With r2SCAN-D4/SMD//B3LYP-D4, we obtain for the aqueous cleavage of the In-O bond of In(OH)2(H2O)-OZn(OH)(H2O)2 (a cluster model of an oxide of In, Ga, Zn or Sn, such as IGZO or ITO) by H3PO4 (extra explicit waters: 3, etchant: 1 M, path: new group binds to the metal first) (remark: this method missed its lab check; the change with temperature is unreliable; the metal has fewer neighbors than in many solids, so may react far more easily than its film; the metal may hold too few waters; ωB97M-V's barriers on metals are below measured ones; forms with a further bridge, which can be much lower, were left out) a lg(k/s⁻¹) per bond from Eyring theory at 80 °C and c(etchant) = 1 mol/L of 8.9 and a lg(k/s⁻¹) per bond from Eyring theory at 160 °C and c(etchant) = 1 mol/L of 9.7.
With ωB97M-V//ωB97X-D3(BJ), we obtain for the gas-phase electron–NbF3Cl2 collision process yielding the NbF2Cl2⁺ fragment ion, a neutral F atom and 2 free electrons (remark: not checked against measurements) a thermochemical threshold Eth(0 K) of 12.92 eV.
Calculations on an O atom (bonded to 1 In and 2 Ga; 3.17 Å from the defect) at an O vacancy holding one H (charge +1; as H on metal; the missing O was bonded to 3 In and 1 Ga; nearest metals In at 1.9 Å, In at 2.1 Å, Ga at 2.4 Å, In at 2.4 Å and Ga at 3.3 Å) in InGaZnO4 (amorphous) with r2SCAN meta-GGA (remark: not checked against measurements; a learned potential made the glass; includes a lasting rearrangement of the glass; without the cell's charged background, about 0.2 eV higher per unit of positive charge; with the core hole its sign may differ) yield a ΔEB(O 1s, initial state) with respect to the pristine-film O average of 0.22 eV and an O 1s binding energy shift without final-state effects, relative to the same atom in the absence of the defect of -0.02 eV.
Calculations on an In atom (bonded to 5 O; 2.67 Å from the defect) at interstitial H (charge +1; as a hydroxyl; nearest metals Zn at 2.5 Å, In at 2.7 Å, In at 2.7 Å, In at 2.7 Å and Zn at 2.9 Å) in amorphous In-Ga-Zn oxide (In:Ga:Zn = 2:1:3) with LAK on r2SCAN geometries (remark: such values missed their lab check, which had only other elements; a learned potential made the glass; includes a lasting rearrangement of the glass) yield a QCC C_Q for In-115 of -289 MHz.